Simulation summary

The (11-20) surface of CsYbS2 [R-3m] (4.0 Å film) was studied in HSE12s (remark: 4f levels left out), where its electron affinity equals 1.80 eV.

Within N12, orthorhombic CsKAc$_{2}$Cl$_{8}$ [Imma] (remark: doubtful: it includes the strain energy of another functional's geometry) is found to have an energy of mixing from KAcCl4 and CsAcCl4 in the Fd-3m structure of -1.266 meV/atom.